Relaxed structures from a DFT study of N on O's site near the interface of amorphous HfO2 on amorphous SiO2

They can include metastable forms and reference structures, such as a clean host or a free molecule. Learned potentials proposed many of the starting structures, and made any amorphous part.

A periodic cell (Hf40NO149Si35, charge -1), relaxed in r2SCAN:
225
Lattice="11 0 0 0 11 0 0 0 24.3671" pbc="T T T"
O 7.026 3.679 0.077
Si 7.988 2.356 0.182
Hf 8.057 7.351 0.169
Hf 3.324 10.766 0.202
O 1.234 3.237 0.56
O 0.782 8.729 0.568
O 7.009 1.234 0.89
Hf 4.335 7.611 0.915
O 9.313 2.789 1.058
Hf 10.612 4.604 1.147
O 1.644 0.258 1.241
O 6.258 8.013 1.257
O 8.746 5.737 1.366
Hf 10.823 10.396 1.402
O 9.03 8.669 1.464
Hf 7.272 10.076 1.508
O 3.959 0.898 1.854
O 3.467 9.286 1.862
O 9.006 0.147 1.976
Hf 2.195 2.085 2.1
O 0.617 5.879 2.318
O 4.122 3.362 2.498
O 3.415 6.717 2.467
Hf 5.63 1.946 2.661
O 0.169 1.359 2.866
O 7.377 2.956 2.912
O 5.827 10.809 2.901
O 0.211 9.126 3.03
Hf 9.268 1.878 3.117
Hf 7.879 4.91 3.066
O 9.804 4.119 3.211
Hf 1.624 7.612 3.268
O 1.486 3.455 3.423
O 7.597 9.23 3.37
O 5.948 5.483 3.465
Hf 9.356 8.296 3.511
Hf 3.702 10.453 3.5
Hf 3.984 5.071 3.643
O 2.537 1.017 3.934
O 8.269 6.651 4.114
O 8.243 0.609 4.396
Hf 0.361 4.988 4.371
O 10.91 7.097 4.516
O 2.765 8.769 4.456
O 5.411 1.7 4.611
O 2.196 5.98 4.588
Hf 6.655 10.212 4.859
Hf 1.157 2.002 5.064
O 10.046 2.364 5.155
O 4.665 10.236 5.209
O 3.895 3.896 5.288
O 7.612 4.421 5.299
Hf 6.604 6.321 5.44
O 6.153 8.263 5.369
O 9.319 9.009 5.44
O 4.552 6.302 5.548
O 0.339 0.168 5.727
O 1.305 3.916 5.837
Hf 9.267 0.302 6.12
O 10.141 5.289 6.058
Hf 4.153 8.414 6.155
Hf 4.509 2.237 6.334
Hf 9.898 7.288 6.441
Hf 8.987 3.629 6.506
O 2.478 1.687 6.629
Hf 2.803 5.188 6.601
O 7.352 10.632 6.706
O 7.936 6.719 6.977
O 8.452 1.808 7.153
O 0.573 8.06 7.202
O 2.887 9.829 7.245
Hf 0.937 10.082 7.276
O 3.164 7.067 7.437
O 4.959 0.601 7.496
O 6.023 2.887 7.531
O 9.882 10.308 7.803
O 3.492 3.725 7.918
O 5.133 8.749 7.89
O 0.043 3.015 7.995
O 1.28 5.509 7.996
Hf 6.835 0.988 8.226
O 5.672 5.772 8.348
O 8.795 4.273 8.401
Hf 1.871 2.295 8.535
O 1.003 0.449 8.754
Hf 7.708 6.026 8.928
Hf 1.76 7.351 8.945
Hf 4.072 10.442 8.946
O 9.726 6.602 8.994
Hf 10.798 4.644 9.15
Hf 5.185 3.918 9.267
Hf 4.862 7.441 9.366
O 3.421 1.367 9.5
O 8.498 1.077 9.643
O 3.175 8.707 9.588
O 6.131 10.454 9.555
O 0.448 8.9 9.664
O 6.926 7.618 9.819
Hf 10.166 10.776 9.775
O 6.066 2.151 10.015
O 3.336 6.223 9.993
O 6.979 4.57 10.201
O 1.373 3.534 10.255
O 0.809 6.157 10.453
Hf 8.025 2.856 10.601
O 9.052 9.285 10.661
O 9.843 3.737 10.845
Hf 10.333 7.612 10.827
N 4.061 3.806 10.977
Hf 7.053 9.383 10.975
O 10.814 0.929 11.193
O 5.096 8.389 11.299
O 3.958 10.686 11.269
Hf 4.183 1.827 11.433
Hf 2.6 5.089 11.479
O 8.856 6.601 11.803
Hf 0.269 2.675 11.871
Si 4.17 9.395 12.2
O 7.282 10.892 12.195
O 2.338 1.905 12.351
O 7.907 2.413 12.473
O 0.32 7.78 12.51
O 5.442 1.654 12.944
O 2.864 8.799 12.948
O 0.996 4.372 12.999
O 7.208 8.203 12.962
Si 6.984 1.208 13.074
O 3.428 5.975 13.081
Si 8.321 7.015 13.248
O 5.169 9.758 13.464
Si 1.799 1.474 13.849
O 0.287 1.992 13.789
O 7.645 5.819 14.095
Si 0.017 7.566 14.066
O 1.883 10.906 14.055
O 9.407 7.736 14.219
Si 6.145 8.681 14.155
O 9.623 4.18 14.319
Si 2.226 9.382 14.33
Si 4.293 6.07 14.418
Si 0.226 4.566 14.452
O 5.351 7.325 14.473
O 7.427 0.926 14.608
O 5.035 4.633 14.641
O 0.408 6.149 14.706
O 2.777 2.191 14.902
O 0.884 8.669 14.854
Si 8.357 4.795 15.138
O 7.058 9.382 15.3
O 3.3 9.284 15.536
O 7.207 3.819 15.763
O 3.478 6.309 15.824
Si 7.675 10.845 15.754
O 0.683 3.899 15.86
Si 5.589 3.906 15.981
O 9.233 10.886 16.242
O 4.951 2.437 16.267
Si 3.398 2 16.376
O 9.013 5.589 16.387
O 3.114 0.511 16.905
O 0.326 1.424 16.854
Si 3.356 9.932 17.006
O 6.883 0.266 17.094
Si 0.908 2.94 17.131
O 5.058 4.782 17.263
Si 4.236 6.193 17.254
Si 10.026 0.64 17.447
O 2.511 2.919 17.38
O 5.408 7.287 17.486
O 4.809 9.789 17.613
Si 8.964 5.741 17.983
O 2.39 9.107 18.004
O 9.161 1.787 18.231
Si 6.161 10.359 18.194
O 3.149 6.517 18.415
O 7.72 6.595 18.439
O 0.19 3.431 18.506
O 10.285 6.507 18.5
O 7.003 9.044 18.618
O 10.394 10.566 18.609
O 8.743 4.315 18.695
Si 6.472 7.517 18.678
Si 9.697 3.083 19.055
Si 2.62 7.915 19.084
O 5.915 0.254 19.501
O 1.229 7.636 19.788
Si 10.693 7.219 19.888
O 5.878 7.111 20.128
Si 9.873 10.186 20.103
O 3.653 8.426 20.241
O 9.85 8.573 20.21
O 8.392 10.764 20.389
Si 6.986 0.5 20.673
O 9.642 2.868 20.671
O 7.173 2.089 20.795
O 10.491 6.156 21.101
Si 4.701 7.565 21.138
O 10.858 10.871 21.197
Si 8.327 2.852 21.627
O 3.892 6.292 21.721
O 7.786 4.324 22.006
O 6.334 10.943 22.03
O 5.406 8.478 22.295
Si 0.398 0.32 22.648
O 0.956 1.862 22.594
O 1.03 7.508 22.629
O 5.189 4.24 22.671
Si 10.677 6.56 22.666
O 2.583 4.105 22.771
Si 3.855 5.145 22.887
O 1.707 10.276 22.946
O 8.526 2.042 23.032
Si 6.152 9.717 23.035
Si 6.677 4.636 23.161
O 9.424 7.416 23.153
Si 1.978 2.776 23.491
O 6.761 6.166 23.586
Si 1.58 8.682 23.559
O 10.827 5.311 23.69
O 3.179 8.617 23.849
O 7.528 9.332 23.798
O 10.427 0.026 23.876
O 3.129 1.751 23.991
O 3.912 5.92 24.295
O 5.28 10.247 24.307

A periodic cell (Hf40NO149Si35, charge +3), relaxed in r2SCAN:
225
Lattice="11 0 0 0 11 0 0 0 24.3671" pbc="T T T"
Si 7.959 2.382 0.124
O 6.967 3.675 0.075
Hf 7.994 7.371 0.063
Hf 3.223 10.773 0.175
O 0.686 8.683 0.433
O 1.126 3.286 0.54
Hf 4.307 7.63 0.84
O 7.018 1.256 0.913
O 9.283 2.824 1.004
Hf 10.585 4.679 1.087
O 6.221 8.052 1.208
Hf 10.756 10.315 1.209
O 1.55 0.265 1.258
O 8.7 5.856 1.412
O 9.014 8.723 1.356
Hf 7.255 10.084 1.447
O 3.95 0.89 1.806
O 3.306 9.243 1.893
O 9.051 0.166 1.96
Hf 2.212 2.133 1.985
O 0.662 5.924 2.258
O 4.224 3.391 2.428
Hf 5.677 1.961 2.534
O 3.47 6.72 2.469
O 0.225 1.65 2.925
O 7.38 3.043 2.921
O 0.222 9.142 2.918
O 5.797 10.773 2.864
Hf 9.256 1.939 3.018
Hf 7.885 5.006 3.098
O 9.82 4.187 3.174
Hf 1.679 7.688 3.168
O 7.571 9.191 3.298
O 1.709 3.599 3.382
Hf 9.363 8.315 3.365
Hf 3.713 10.48 3.445
Hf 3.983 5.059 3.591
O 5.961 5.53 3.588
O 2.584 1.06 3.865
O 8.188 0.657 4.325
Hf 0.417 5.04 4.27
O 8.335 6.694 4.259
O 10.949 7.141 4.377
O 5.469 1.65 4.513
O 2.739 8.794 4.521
O 2.222 6.01 4.616
Hf 6.67 10.195 4.774
Hf 1.134 2.063 4.867
O 10.001 2.404 5.145
O 4.662 10.248 5.217
O 3.969 3.896 5.324
O 9.338 9.12 5.284
O 7.582 4.458 5.399
O 6.158 8.265 5.425
O 0.301 0.241 5.52
Hf 6.569 6.298 5.58
O 4.49 6.361 5.568
O 1.308 3.874 5.841
O 10.195 5.313 5.939
Hf 9.251 0.423 6.003
Hf 4.538 2.128 6.144
Hf 4.156 8.415 6.098
Hf 9.87 7.336 6.167
O 2.521 1.57 6.473
Hf 9.03 3.705 6.469
Hf 2.814 5.189 6.539
O 7.342 10.696 6.657
O 8.09 6.804 7.01
Hf 0.905 10.154 7.021
O 0.493 8.133 7.081
O 8.506 1.87 7.182
O 6.079 2.831 7.409
O 2.798 9.573 7.404
O 4.892 0.63 7.581
O 3.404 6.923 7.673
O 9.935 10.401 7.698
O 3.516 3.712 7.939
O 5.163 8.831 7.902
O 1.296 5.645 7.961
O 5.909 5.771 8.052
Hf 6.876 0.92 8.174
Hf 2.021 2.178 8.314
O 0.291 3.056 8.346
O 9.048 4.384 8.385
O 1.086 0.396 8.569
Hf 1.722 7.594 8.693
Hf 5.369 3.906 8.925
Hf 7.913 6.091 8.922
Hf 4.085 10.389 8.979
O 9.892 6.656 9.241
Hf 4.969 7.418 9.207
Hf 10.998 4.75 9.275
O 8.456 1.119 9.649
O 3.363 1.379 9.58
O 6.149 10.495 9.573
O 6.975 7.665 9.701
O 3.262 8.495 9.708
O 0.472 9.04 9.687
Hf 10.261 10.832 9.668
O 7.036 4.576 10.037
O 5.894 2.316 10.113
O 4.128 5.354 10.153
O 1.169 6.514 10.389
Hf 8.112 2.9 10.59
O 1.473 4.001 10.736
O 9.153 9.36 10.692
O 9.9 3.785 10.928
Hf 10.434 7.716 10.879
O 0.001 1.088 10.968
N 3.648 4.558 11.012
Hf 7.123 9.38 10.972
O 5.173 8.383 11.216
O 4.012 10.692 11.271
Hf 4.215 1.724 11.423
O 8.868 6.663 11.685
Hf 0.342 2.697 11.959
Hf 1.905 5.604 12.153
Si 4.217 9.325 12.15
O 7.267 10.877 12.203
O 2.472 2.107 12.416
O 7.928 2.407 12.435
O 0.487 7.109 12.646
O 2.841 8.745 12.783
O 5.465 1.661 12.905
O 7.184 8.149 12.909
Si 7.02 1.211 13.078
Si 8.312 6.97 13.155
O 0.837 4.417 13.387
O 3.311 6.108 13.412
O 5.151 9.676 13.449
O 0.367 1.861 13.77
Si 1.923 1.495 13.884
O 2.179 10.929 13.876
O 7.703 5.732 13.976
O 9.437 7.737 14.048
Si 0.013 7.465 14.192
Si 6.188 8.658 14.161
Si 2.262 9.375 14.195
O 7.437 0.96 14.607
O 5.435 7.307 14.585
O 0.805 8.797 14.569
Si 4.316 6.121 14.681
O 9.598 4.179 14.775
O 4.977 4.641 14.782
Si 0.154 4.604 14.909
O 2.782 2.207 15.014
O 0.336 6.21 15.136
O 7.173 9.394 15.194
Si 8.24 4.911 15.289
O 3.23 9.105 15.437
Si 7.769 10.844 15.714
O 7.151 3.875 15.87
Si 5.544 3.85 16.101
O 3.562 6.367 16.093
O 9.341 10.903 16.113
O 0.785 3.863 16.165
O 5.019 2.328 16.263
Si 3.482 1.87 16.441
O 8.629 5.981 16.442
O 3.254 0.332 16.797
O 0.438 1.313 16.908
Si 3.479 9.753 16.901
O 7.019 0.16 17.097
O 5.005 9.553 17.299
Si 10.072 0.572 17.411
Si 1.039 2.774 17.352
O 4.955 4.597 17.424
O 2.641 2.703 17.543
Si 4.306 6.085 17.515
O 5.601 7.023 17.702
Si 8.969 5.811 18.02
O 2.564 9.006 17.985
Si 6.242 10.177 18.094
O 9.212 1.72 18.188
O 8.99 4.25 18.355
O 10.331 6.586 18.397
O 10.317 10.438 18.539
O 7.12 8.91 18.593
O 0.333 3.19 18.743
O 3.245 6.467 18.667
Si 6.602 7.408 18.903
Si 9.741 3.01 19.023
O 7.841 6.423 18.96
Si 2.664 7.912 19.176
O 5.849 0.057 19.384
Si 10.69 7.248 19.832
O 1.211 7.721 19.764
Si 9.801 10.155 20.054
O 9.807 8.552 20.233
O 5.908 7.217 20.341
O 3.631 8.485 20.364
O 8.325 10.735 20.367
Si 6.871 0.403 20.582
O 9.464 2.888 20.615
O 7.012 1.998 20.731
O 10.477 6.138 21.01
O 10.815 10.906 21.088
Si 4.646 7.585 21.256
Si 8.148 2.805 21.547
O 3.816 6.288 21.739
O 7.603 4.271 21.943
O 6.179 10.845 21.929
Si 0.34 0.348 22.535
O 0.898 1.887 22.54
O 0.993 7.51 22.522
O 5.293 8.401 22.522
Si 10.627 6.575 22.564
O 5.064 4.211 22.735
O 2.469 4.139 22.76
Si 3.753 5.149 22.895
O 1.65 10.307 22.887
O 8.408 2.023 22.972
Si 6.056 9.731 23.049
Si 6.57 4.608 23.147
O 9.363 7.424 23.061
Si 1.524 8.69 23.444
Si 1.86 2.818 23.463
O 10.757 5.358 23.641
O 6.704 6.134 23.586
O 10.354 0.044 23.755
O 3.099 8.668 23.842
O 7.471 9.391 23.775
O 2.987 1.818 24.094
O 3.812 5.941 24.303
O 5.208 10.31 24.327

A periodic cell (Hf40NO149Si35, net moment 1 μB), relaxed in r2SCAN:
225
Lattice="11 0 0 0 11 0 0 0 24.3671" pbc="T T T"
O 7.034 3.649 0.085
Hf 8.024 7.353 0.143
Si 8.031 2.351 0.173
Hf 3.253 10.723 0.272
O 0.79 8.607 0.493
O 1.169 3.278 0.574
O 7.078 1.205 0.896
Hf 4.327 7.579 0.939
O 9.342 2.802 1.06
Hf 10.596 4.666 1.146
O 1.526 0.24 1.331
O 8.712 5.742 1.335
O 6.245 8.029 1.266
Hf 10.787 10.21 1.253
O 9.05 8.668 1.448
Hf 7.335 10.089 1.524
O 3.945 0.846 1.878
O 3.409 9.258 1.895
O 9.139 0.166 1.994
Hf 2.234 2.138 2.079
O 0.569 5.965 2.34
O 4.201 3.303 2.393
O 3.398 6.697 2.493
Hf 5.682 1.911 2.613
O 7.418 2.93 2.911
O 5.855 10.792 2.887
O 0.301 1.74 3.048
Hf 7.819 4.915 3.024
O 0.223 9.1 3
Hf 9.32 1.924 3.115
O 9.81 4.171 3.216
Hf 1.661 7.64 3.292
O 1.834 3.734 3.358
O 5.876 5.423 3.446
O 7.657 9.258 3.376
Hf 9.384 8.281 3.542
Hf 3.699 10.477 3.523
Hf 3.831 4.939 3.569
O 2.6 1.09 3.965
O 8.232 6.649 4.047
O 8.28 0.629 4.392
Hf 0.352 5.057 4.365
O 2.759 8.821 4.502
O 5.449 1.706 4.576
O 2.189 6.046 4.643
O 10.912 7.121 4.58
Hf 6.692 10.226 4.856
Hf 1.153 2.058 5.033
O 10.009 2.414 5.215
O 4.7 10.268 5.211
O 3.933 3.939 5.319
O 7.563 4.433 5.263
Hf 6.554 6.326 5.375
O 6.167 8.287 5.351
O 9.314 8.984 5.476
O 4.54 6.358 5.615
O 0.338 0.236 5.68
O 1.295 3.943 5.806
Hf 9.27 0.398 6.134
O 10.124 5.306 6.078
Hf 4.176 8.44 6.159
Hf 4.515 2.22 6.264
Hf 8.922 3.691 6.481
Hf 9.891 7.302 6.514
O 2.499 1.715 6.628
Hf 2.817 5.249 6.6
O 7.376 10.668 6.713
O 7.89 6.678 6.96
O 8.431 1.867 7.188
O 0.59 8.126 7.224
O 2.918 9.866 7.207
Hf 0.973 10.138 7.201
O 4.967 0.635 7.492
O 6.012 2.912 7.503
O 3.203 7.098 7.516
O 9.94 10.384 7.793
O 5.136 8.805 7.903
O 3.471 3.779 7.951
O 1.266 5.567 7.977
O 0.092 3.011 8.056
Hf 6.839 0.992 8.239
O 8.803 4.295 8.423
O 5.637 5.772 8.383
Hf 1.911 2.31 8.528
O 1.115 0.421 8.744
Hf 7.689 6.056 8.925
O 9.72 6.668 8.931
Hf 4.05 10.475 8.916
Hf 1.734 7.402 8.955
Hf 10.805 4.666 9.126
Hf 5.219 3.894 9.172
Hf 4.819 7.467 9.348
O 3.496 1.453 9.528
O 3.142 8.771 9.574
O 6.098 10.496 9.575
O 8.508 1.077 9.653
O 0.429 8.918 9.728
O 6.895 7.652 9.789
Hf 10.211 10.768 9.768
O 6.088 2.183 10.023
O 3.274 6.316 10.084
O 6.952 4.572 10.188
O 1.46 3.591 10.299
O 0.761 6.163 10.444
Hf 8.067 2.876 10.57
O 9.038 9.31 10.66
O 9.888 3.759 10.833
Hf 10.29 7.623 10.829
N 3.979 3.841 10.973
Hf 7.035 9.399 10.967
O 10.882 0.968 11.136
O 5.062 8.415 11.28
O 3.911 10.707 11.309
Hf 4.192 1.767 11.473
Hf 2.456 5.222 11.535
O 8.786 6.59 11.728
Hf 0.302 2.693 11.872
Si 4.138 9.389 12.21
O 7.27 10.895 12.202
O 2.367 1.933 12.38
O 7.971 2.412 12.442
O 0.318 7.667 12.504
O 5.496 1.713 12.927
O 7.17 8.191 12.923
O 0.958 4.423 13.025
O 2.834 8.78 12.95
Si 7.038 1.23 13.066
O 3.423 5.964 13.111
Si 8.269 6.984 13.19
O 5.142 9.756 13.467
O 0.295 2.011 13.78
Si 1.801 1.476 13.867
O 7.605 5.774 14.021
O 1.875 10.904 14.022
Si 10.98 7.543 14.066
Si 6.138 8.683 14.141
O 9.365 7.697 14.152
Si 2.185 9.378 14.328
O 9.612 4.201 14.39
Si 0.209 4.583 14.505
Si 4.299 6.068 14.454
O 5.351 7.326 14.472
O 7.454 0.947 14.601
O 5.024 4.622 14.656
O 0.388 6.165 14.778
O 0.813 8.698 14.811
O 2.782 2.162 14.929
Si 8.311 4.825 15.141
O 7.08 9.388 15.252
O 3.241 9.264 15.542
Si 7.697 10.843 15.732
O 7.197 3.81 15.758
O 0.706 3.892 15.881
O 3.506 6.316 15.864
Si 5.584 3.88 15.992
O 9.256 10.876 16.203
O 4.969 2.401 16.257
Si 3.419 1.969 16.399
O 8.859 5.72 16.375
O 0.354 1.404 16.831
O 3.157 0.482 16.934
Si 3.369 9.899 17.016
O 6.896 0.237 17.071
Si 0.935 2.914 17.143
O 5.046 4.73 17.282
Si 4.286 6.173 17.286
Si 10.055 0.609 17.418
O 2.536 2.894 17.396
O 5.521 7.204 17.48
O 4.845 9.71 17.567
Si 8.947 5.737 17.98
O 2.413 9.1 18.04
O 9.191 1.736 18.225
Si 6.185 10.311 18.164
O 0.219 3.385 18.522
O 3.231 6.534 18.458
O 10.306 6.463 18.453
O 8.765 4.254 18.57
O 7.05 9.011 18.591
O 10.421 10.514 18.557
O 7.769 6.547 18.654
Si 6.512 7.49 18.723
Si 9.71 3.051 19.027
Si 2.633 7.905 19.119
O 5.938 0.202 19.474
Si 10.687 7.181 19.849
O 1.229 7.567 19.761
Si 9.903 10.157 20.057
O 5.839 7.149 20.15
O 9.866 8.547 20.171
O 3.605 8.432 20.321
O 8.432 10.751 20.37
Si 7.01 0.464 20.645
O 9.629 2.884 20.647
O 7.181 2.054 20.78
O 10.443 6.136 21.073
O 10.924 10.846 21.123
Si 4.679 7.567 21.185
Si 8.322 2.839 21.608
O 3.893 6.276 21.765
O 7.758 4.3 21.999
O 6.358 10.912 22.003
O 5.402 8.461 22.344
O 1.017 7.501 22.533
Si 0.414 0.284 22.594
O 0.956 1.832 22.604
Si 10.647 6.571 22.626
O 5.172 4.202 22.703
O 2.57 4.081 22.795
Si 3.845 5.118 22.916
O 8.554 2.042 23.021
Si 6.116 9.738 23.049
O 1.726 10.251 22.951
O 9.402 7.437 23.132
Si 6.664 4.605 23.168
Si 1.921 2.781 23.528
Si 1.608 8.626 23.492
O 6.747 6.138 23.593
O 10.814 5.349 23.681
O 7.49 9.361 23.838
O 10.399 10.933 23.772
O 3.184 8.569 23.858
O 3.029 1.771 24.157
O 3.908 5.883 24.334
O 5.2 10.308 24.264

A periodic cell (Hf40NO149Si35, charge +4, net moment 1 μB), relaxed in r2SCAN:
225
Lattice="11 0 0 0 11 0 0 0 24.3671" pbc="T T T"
O 6.9 3.646 0.038
Si 7.865 2.329 0.065
O 0.563 8.776 0.425
O 1.176 3.226 0.546
O 6.92 1.223 0.873
O 9.211 2.757 0.924
Hf 10.477 4.571 0.928
Hf 4.211 7.592 0.875
O 1.614 0.268 1.116
O 6.127 8.007 1.191
O 8.652 5.737 1.275
Hf 10.748 10.453 1.252
O 8.908 8.63 1.353
Hf 7.17 10.007 1.425
O 3.858 0.863 1.79
O 8.916 0.1 1.923
Hf 2.08 2.041 2.083
O 3.139 9.069 2.077
O 0.555 5.821 2.151
Hf 5.593 1.912 2.497
O 4.1 3.33 2.517
O 3.386 6.578 2.517
O 0.107 1.386 2.683
O 5.709 10.682 2.829
O 7.299 2.977 2.883
O 0.183 9.186 2.901
Hf 9.186 1.857 2.968
Hf 7.835 4.946 2.975
O 9.733 4.06 3.075
Hf 1.699 7.79 3.151
Hf 9.328 8.292 3.319
O 7.517 9.143 3.308
Hf 3.682 10.415 3.45
O 1.466 3.375 3.633
O 5.947 5.456 3.61
Hf 3.978 5.005 3.697
O 2.486 0.95 3.903
Hf 0.319 5.038 4.011
O 8.347 6.603 4.116
O 8.151 0.601 4.321
O 10.989 7.152 4.293
O 5.409 1.494 4.461
O 2.688 8.649 4.639
O 2.148 5.7 4.75
Hf 6.613 10.143 4.757
Hf 1.167 1.932 5.11
O 10.063 2.298 5.053
O 4.601 10.14 5.237
O 9.321 9.036 5.278
O 3.779 3.655 5.353
O 7.62 4.389 5.369
O 6.123 8.172 5.427
O 0.281 0.11 5.567
O 4.489 6.191 5.591
Hf 6.618 6.212 5.563
O 10.303 5.224 5.758
Hf 9.233 0.287 5.98
Hf 4.492 1.894 6.121
Hf 10.017 7.315 6.109
Hf 4.176 8.273 6.155
Hf 9.122 3.625 6.321
O 2.532 1.155 6.572
Hf 2.785 5.055 6.626
O 7.343 10.604 6.623
O 1.267 3.359 6.655
O 8.23 6.724 6.908
O 8.577 1.817 7.131
O 0.512 8.224 7.086
O 6.093 2.644 7.217
Hf 0.942 10.276 7.209
O 4.929 0.445 7.571
O 2.743 9.434 7.611
O 3.417 6.772 7.727
O 9.893 10.345 7.752
O 1.217 5.728 7.889
O 6.047 5.703 7.899
O 3.65 3.632 7.971
O 5.148 8.644 7.954
Hf 6.875 0.851 8.129
O 9.452 4.327 8.21
Hf 2.068 2.259 8.342
O 0.763 0.735 8.624
Hf 1.751 7.641 8.685
Hf 5.58 3.815 8.759
Hf 7.964 6.039 8.799
Hf 4.176 10.248 9.021
O 9.847 6.723 9.242
Hf 0.022 4.932 9.276
Hf 4.964 7.21 9.308
O 3.318 1.157 9.451
O 8.379 1.028 9.562
O 6.213 10.373 9.557
O 7.397 4.283 9.71
O 6.988 7.477 9.748
O 0.509 9.146 9.681
Hf 10.138 10.925 9.676
O 1.217 3.362 9.799
O 3.285 8.285 9.829
O 5.822 2.191 9.927
O 4.657 5.162 10.208
O 1.084 6.506 10.446
Hf 8.519 2.776 10.612
O 9.122 9.411 10.683
N 3.972 4.218 10.944
Hf 10.381 7.809 10.856
O 10.369 1.518 10.975
O 10.047 4.13 11.005
Hf 7.106 9.304 11.011
Hf 4.287 1.714 11.25
O 4.03 10.623 11.232
O 5.185 8.319 11.264
O 2.874 4.721 11.393
Hf 0.514 2.902 11.807
O 8.885 6.816 11.797
O 2.496 2.102 12.215
Si 4.197 9.284 12.152
O 7.236 10.854 12.188
O 7.84 2.437 12.347
Hf 1.926 6.153 12.447
O 0.353 7.473 12.685
O 5.411 1.626 12.818
O 2.771 8.71 12.767
Si 6.972 1.224 13.016
O 7.127 8.186 12.987
O 0.856 4.615 13.266
Si 8.27 7.036 13.254
O 5.071 9.659 13.478
O 0.448 2.005 13.585
O 3.397 6.321 13.635
Si 1.98 1.548 13.727
O 2.166 10.965 13.718
O 7.657 5.763 14.008
O 9.322 7.806 14.242
Si 6.168 8.743 14.243
Si 2.215 9.448 14.182
Si 10.905 7.669 14.278
O 7.405 1.069 14.555
O 9.615 4.296 14.715
O 0.742 8.972 14.659
Si 0.168 4.717 14.817
O 5.516 7.41 14.833
O 2.846 2.206 14.882
O 5.027 4.744 14.908
Si 4.399 6.233 14.891
O 0.413 6.334 15.025
O 7.173 9.542 15.189
Si 8.242 4.953 15.306
O 3.191 9.157 15.404
Si 7.756 10.989 15.695
O 7.192 3.897 15.928
O 9.332 0.021 16.068
O 0.806 3.95 16.052
Si 5.584 3.893 16.192
O 5.018 2.38 16.261
O 3.578 6.41 16.263
Si 3.477 1.91 16.359
O 8.65 6.027 16.447
O 3.23 0.378 16.753
O 0.421 1.403 16.844
Si 3.496 9.8 16.866
O 7.023 0.291 17.092
O 5.049 9.629 17.163
Si 1.023 2.868 17.267
Si 10.064 0.664 17.377
O 2.626 2.782 17.422
O 5.016 4.62 17.541
Si 4.319 6.088 17.674
O 5.569 7.082 17.842
Si 8.986 5.893 18.029
O 2.65 9.019 17.977
Si 6.242 10.25 18.032
O 9.206 1.816 18.139
O 8.972 4.342 18.398
O 10.365 6.665 18.362
O 7.14 8.994 18.523
O 10.296 10.53 18.511
O 0.323 3.289 18.663
O 3.229 6.468 18.8
Si 9.739 3.082 19.002
O 7.883 6.536 18.978
Si 6.641 7.516 18.953
Si 2.685 7.963 19.207
O 5.785 0.06 19.347
Si 10.703 7.337 19.799
O 1.208 7.862 19.764
Si 9.761 10.22 20.019
O 9.785 8.616 20.193
O 8.271 10.767 20.323
O 5.999 7.385 20.424
O 3.651 8.539 20.388
Si 6.808 0.408 20.547
O 9.435 2.896 20.586
O 6.95 2.005 20.681
O 10.516 6.201 20.954
O 10.738 10.97 21.084
Si 4.657 7.625 21.272
Si 8.099 2.795 21.494
O 3.845 6.297 21.692
O 7.557 4.257 21.911
O 6.127 10.822 21.898
Si 0.284 0.391 22.529
O 0.844 1.93 22.531
Si 10.647 6.566 22.523
O 1.006 7.505 22.583
O 5.201 8.411 22.598
O 2.408 4.193 22.727
O 5.004 4.197 22.714
O 1.594 10.331 22.839
O 8.319 1.984 22.913
Si 3.717 5.169 22.851
O 9.362 7.37 23.043
Si 6.021 9.73 23.044
Si 6.515 4.587 23.109
Si 1.871 2.832 23.409
O 10.744 5.273 23.522
O 6.648 6.114 23.54
Si 1.459 8.746 23.482
O 7.435 9.356 23.747
O 10.324 0.119 23.778
O 3.083 1.82 23.819
O 3.029 8.746 23.934
O 3.753 5.963 24.263
O 5.207 10.328 24.343
Hf 7.956 7.342 24.361
Hf 3.245 10.91 24.36
